DFT results

| compound | space group | case | theory | remark | net moment [μB per atom] |
|---|---|---|---|---|---|
| Mg2CoBr6 | P-31m | - | HSEsol | - | 0.33 |
| HfVO4 | C2/m | - | vdW-DF-cx | - | 0.17 |
| (100)-oriented tetragonal TbRh₂Ge₂ surface | I4/mmm | 8.2 Å thick film | DFT (PBEsol) | - | 1.16 |
| (101̄0)-oriented hexagonal CsNiI₃ surface | P6₃/mmc | 20.5 Å thick film | HSEsol | not the ground state | 0.40 |